Simulation summary

LAK ΔSCF on r²SCAN geometries predicts that an In atom (with a share of the trapped electrons; neighbours O at 2.12, 2.14, 2.39 and 2.43 Å; nearest metal Ga at 2.64 Å; 1.92 Å from the defect) at an O vacancy (charge 0; the missing O was bonded to 1 In, 1 Ga and 2 Zn; nearest metals Ga at 1.5 Å, In at 1.9 Å, Zn at 2.4 Å, Zn at 2.5 Å and Zn at 3.6 Å) in low-density a-InGaZnO4 model with ρ = 5.24 g·cm⁻³ (remark: not checked against measurements; a learned potential made the glass) has a core-level In 3d binding-energy shift (relative to its element's mean in the defect-free film) of 0.02 eV.